DFT results

With DFT (r2SCAN), we obtain for the neutral lithium interstitial in HfZr2GeO8 [Pm, #6] (24-atom cell, from the pure elements) (remark: doubtful: it includes the strain energy of another functional's geometry) a formation energy of -0.16 eV.
Calculations on the (001) surface of low cristobalite (SiO2) (8.8 Å film) with DFT (LDA) (remark: doubtful: it includes the strain energy of another functional's geometry) yield a surface energy of 2.19 J/m². In experiments on SiO2 (amorphous), the mean surface energy is 0.259 J/m² (296 K, surface in air, HF solution calorimetry).
Calculations on a thin film exposing the (110) face of ScInN2 (about 9 Å thick ({100} on the underlying cubic axes), with Al for the outermost Sc) with DFT-PBEsol yield an electron affinity of 4.18 eV.
With AM05, we obtain for Si substituting for Al (next to 3 As and 1 Sb) in Al2AsSb [R3m] (1 in 14) (remark: doubtful: it includes the strain energy of another functional's geometry) a substitution energy of 1.70 eV.
With DFT-PBE, we obtain for the (110) surface of FeAl [Pm-3m] (10.2 Å film) a mean distance to the nearest neighbour of 2.482 Å, a distance between the film's outermost nuclei of 8.760 Å and a shortest distance between two atoms of 2.416 Å.
Calculations on the neutral hydrogen interstitial in BaAlGe [P-6m2, #187] (24-atom cell) with DFT (r2SCAN) yield a largest shift of a host atom of 0.215 Å.
With DFT (r2SCAN), we obtain for Mg3ZnSnSiO8 [R3m, #160] (remark: doubtful: two programs disagree under PBEsol) a hole mass (harmonic mean over directions) of 1.922 m_e.
With HSE06@PBE, we obtain for CdSb-type ZnAs a computed smallest direct gap of 1.197 eV.